First-principles data

When tetragonal MgSSe₂Zn₂ (I4̄m2) (+3% isotropic strain within the (100) plane) is calculated with HSE06, the calculated band gap is 2.66 eV.
We ran PBEsol on monoclinic O₁₁Sc₂Ti₄ (C2/m) and found that its bulk modulus is 164 GPa.
When orthorhombic Au₂CsO₄Rb (Amm2) (at a pressure of 1 GPa) is calculated with SevenNet-0 (machine-learned potential), the lowest optical phonon at the zone centre (negative if imaginary) is 52.23 cm⁻¹.
We ran HSE06 on CaZnGa3 (I-4m2) and found that its formation energy is -0.40 eV/atom.